Simulation summary

compound, space group, case, functional, result, measured
TaWS2Se2, P3m1, +1.5% biaxial strain in the (0001) plane, PBE+D3(BJ), lattice parameter a 3.336 Å; cell parameter along the c axis 24.68 Å; calculated density 8.194 g cm⁻³; average distance from each atom to its closest neighbor 2.501 Å; min. S–1NN distance 2.437 Å; longest S–neighbour distance in the first coordination sphere 2.458 Å, -
InAl3Sb4, Pmm2, -, DFT-PBE, lattice parameter a 4.482 Å; cell length b 8.956 Å; cell parameter along the c axis 6.309 Å; calculated density 4.477 g cm⁻³; average distance from each atom to its closest neighbor 2.716 Å; min. In–1NN distance 2.833 Å, -
BaCo2Bi2O, "P4/mmm, No. 123", -2.25% biaxial strain in the (001) plane, DFT-PBE, lattice parameter a 3.748 Å; calculated density 8.549 g cm⁻³; average distance from each atom to its closest neighbor 2.513 Å; min. Co–1NN distance 1.874 Å; longest Co–neighbour distance in the first coordination sphere 1.874 Å; relative change in the (001) interplanar spacing 3.180 %, -
InCuO, "P2/c, No. 13", +3% uniaxial strain along [100], DFT-PBEsol, lattice parameter a 4.873 Å; cell length b 6.576 Å; cell parameter along the c axis 6.560 Å; calculated density 6.342 g cm⁻³; average distance from each atom to its closest neighbor 1.979 Å; min. Cu–1NN distance 1.805 Å, -
GaAl2As2Sb, "P3m1, No. 156", -, DFT-r2SCAN, lattice parameter a 4.130 Å; cell parameter along the c axis 10.15 Å; calculated density 4.379 g cm⁻³; average distance from each atom to its closest neighbor 2.490 Å, -
zinc monoxide, -, -, DFT (LDA), lattice parameter a 3.198 Å; cell parameter along the c axis 5.167 Å; calculated density 5.907 g cm⁻³; average distance from each atom to its closest neighbor 1.950 Å, "a = 3.25, c = 5.21 Å (wurtzite, 300 K), density = 5.675 g/cm³ (wurtzite, 298 K, X-ray)"
BaMnPAs, "I4/mmm, No. 139", -0.8% biaxial strain in the (110) plane, DFT-PBEsol, lattice parameter a 3.909 Å; cell parameter along the c axis 22.90 Å; calculated density 5.660 g cm⁻³; average distance from each atom to its closest neighbor 2.674 Å; min. Ba–1NN distance 3.291 Å; longest Ba–neighbour distance in the first coordination sphere 3.909 Å, -
cupric selenide, "P4/nmm, No. 129", -, PBE+D3(BJ), lattice parameter a 3.709 Å; cell parameter along the c axis 5.237 Å; calculated density 6.570 g cm⁻³; average distance from each atom to its closest neighbor 2.425 Å; min. Se–1NN distance 2.425 Å; longest Se–neighbour distance in the first coordination sphere 2.425 Å, "CuSe (klockmannite, P63/mmc): density = 6.128 g/cm³ (298 K, X-ray cell volume)"
NbP, I41md, -0.5% biaxial strain in the (001) plane, DFT-PBEsol, lattice parameter a 3.304 Å; cell parameter along the c axis 11.36 Å; calculated density 6.638 g cm⁻³; average distance from each atom to its closest neighbor 2.516 Å; min. Nb–1NN distance 2.516 Å; longest Nb–neighbour distance in the first coordination sphere 2.518 Å, "unstrained NbP (NbP type, room-temperature phase, I41md): a = 3.325, c = 11.38 Å; unstrained NbP (β, I41md): density = 6.54 g/cm³ (X-ray)"
Ga5AlP3As3, "Pmm2, No. 25", -1% uniaxial strain along [001], DFT-PBEsol, lattice parameter a 3.940 Å; cell length b 3.941 Å; cell parameter along the c axis 16.47 Å; calculated density 4.503 g cm⁻³; average distance from each atom to its closest neighbor 2.396 Å; min. Ga–1NN distance 2.369 Å, -
Co4B3, "C2/c, No. 15", -3% uniaxial strain along [010], DFT-PBEsol, lattice parameter a 6.314 Å; cell length b 4.699 Å; cell parameter along the c axis 7.658 Å; calculated density 8.012 g cm⁻³; average distance from each atom to its closest neighbor 1.943 Å; min. B–1NN distance 1.857 Å, -
tungsten(IV) sulfide, -, free-standing 2D crystal, DFT-PBEsol, lattice parameter a 3.146 Å; average distance from each atom to its closest neighbor 2.399 Å; height difference Δz between the highest and lowest atoms 3.135 Å, -
rock-salt NbC, Fm-3m, at 4.5 GPa, DFT-PBEsol, lattice parameter a 4.427 Å; calculated density 8.031 g cm⁻³; average distance from each atom to its closest neighbor 2.214 Å; min. Nb–1NN distance 2.214 Å; longest Nb–neighbour distance in the first coordination sphere 2.214 Å; relative volume change -1.354 %, "NbC (Fm-3m) at ambient pressure: density = 7.8 g/cm³ (298 K); NbC (fcc, Fm-3m) at ambient pressure: a = 4.458 Å"
Ni4Hg3Sn3, "P2/m, No. 10", -0.75% biaxial strain in the (001) plane, DFT-PBE, lattice parameter a 5.337 Å; cell length b 4.416 Å; cell parameter along the c axis 7.791 Å; calculated density 10.79 g cm⁻³; average distance from each atom to its closest neighbor 2.646 Å; min. Ni–1NN distance 2.638 Å, -
LiMgMnF6, "C2/c, No. 15", -, PBE+U, lattice parameter a 5.166 Å; cell length b 8.543 Å; cell parameter along the c axis 9.030 Å; conventional unit cell angle β 91.40 °, -
scheelite SrWO4, I41/a, -, DFT-PBEsol, lattice parameter a 5.406 Å; cell parameter along the c axis 11.84 Å; calculated density 6.438 g cm⁻³; average distance from each atom to its closest neighbor 1.915 Å; min. O–1NN distance 1.786 Å; longest O–neighbour distance in the first coordination sphere 1.786 Å, "a = 5.405, c = 11.9 Å (tetragonal), density = 6.354 g/cm³ (scheelite)"